First-principles data

When the (102) NiRh₂Bi₆ surface [Pnnm] (NSP calculation) is calculated with r2SCAN, the γ_surf is 0.8 J/m^2.

When the (010) Ga₅Al₃SiO₁₄ surface [Cm] is calculated with r2SCAN, the γ_surf is 1.8 J/m^2.

We ran r²SCAN+rVV10 on the (0001) surface of Ba2La2O5 [P-3m1] and found that its γ_surf is 0.1 J/m^2.

When the (010) NiIrAs₂Se₂ surface [Pc] is calculated with r2SCAN, the γ_surf is 0.8 J/m^2.

We ran r2SCAN on the (111) MoFeSn surface [F-43m] (NSP calculation) (remark: may be polar) and found that its γ_surf is 2.2 J/m^2.

We ran r2SCAN on the (10-13) Cr₂V₄N₇ surface [P-6m2] and found that its γ_surf is 2.6 J/m^2.

We ran r²SCAN+rVV10 on the (210) CuHgZnAlTe₄ surface [Pc] and found that its γ_surf is 0.4 J/m^2.

When the (011) CaY₃ZnGaSe₈ surface [Pmn2₁] is calculated with r²SCAN+rVV10, the γ_surf is 0.7 J/m^2.

When the (01-1) surface of Cd15PbGe8Si8P32 [P1] is calculated with r2SCAN, the γ_surf is 0.7 J/m^2.

We ran r2SCAN on the (011) MoTc₂B surface [Cmcm] and found that its γ_surf is 3.3 J/m^2.

We ran r2SCAN on the (001) AgPt₂Se₄ surface [P2/m] and found that its γ_surf is 0.6 J/m^2.

We ran r2SCAN on the (110) L21 Fe₂VAl surface (NSP calculation) and found that its γ_surf is 3.3 J/m^2.

We ran r2SCAN on the (010) surface of PdPt2As [Cmcm] and found that its γ_surf is 0.8 J/m^2.

When the (111) CsRbCd₂BrCl₅ surface [Pmc2₁] is calculated with r²SCAN+rVV10, the γ_surf is 0.3 J/m^2.

When the (100) TaAu₂ surface [Immm] is calculated with r2SCAN, the γ_surf is 1.5 J/m^2.

We ran r2SCAN on the (3-2-12) ZnW₆O₁₂ surface [R-3] and found that its γ_surf is 1.5 J/m^2.